{"compound": "bare (001) surface of C54-TiSi2", "system": "surface Ti atom (bonded to H and 7 Si, and to C and Al of the adsorbate; 0.1 Å above the adsorbate-free surface's top heavy atom) beside reacted AlMe2Cl (inserted into a surface bond), coverage = 0.64/nm2", "method": "PBEsol ΔSCF on r2SCAN+rVV10 geometries", "remark": "its lab check passed, but had no case like this; the thin slab distorts; the surface is metastable, as it has a lower form; its calibration, in a metal, may not carry over; other products may be lower", "core-level Ti 2p3/2 binding energy (from the Fermi level, calibrated to one measured line) [eV]": 453.90}